Computed values

Within r2SCAN on HSE06 geometries, the O_P-Hᵢ associate in zinc-blende InP (charge +1, spin 1/2, about C3v symmetry, nucleus: H with 1 O at 0.99 Å, part of the defect and with the most spin) (remark: this charge is never the stable one) is found to have an isotropic component of the ¹H hyperfine tensor of -15.6 MHz, a ¹H anisotropic hyperfine constant b (A∥ = a + 2b) of 19.7 MHz and a local spin population from Voronoi analysis of 0.241 electrons.
Within PBEsol on HSE06 geometries, the N_O-Hᵢ associate in ferroelectric orthorhombic HfO₂ (charge +1, spin 1/2, on the O site with 3 Hf at a mean 2.10 Å, about C1 symmetry, nucleus: H with 1 N at 1.02 Å and 1 Hf at 2.56 Å, part of the defect, 1.02 Å from the atom with the most spin) (remark: this charge is never the stable one; the electron may be partly the host's own) is found to have an isotropic component of the ¹H hyperfine tensor of -21.8 MHz, a ¹H anisotropic hyperfine constant b (A∥ = a + 2b) of 19.2 MHz and a local spin population from Voronoi analysis of 0.028 electrons.